Simulation summary

We ran LDA on Se-site As (As_Se) (site 2 of 3) in Zr₂SSe₃ (space group #156) (on 1 of 12 sublattice sites) and found that its calculated E_gap (HOMO-LUMO) is 0.000 eV.

We ran PBE on neutral interstitial H (Hᵢ) in intermetallic RuAl₂ (space group #139) (27 atoms per supercell) and found that its calculated E_gap (HOMO-LUMO) is 0.000 eV.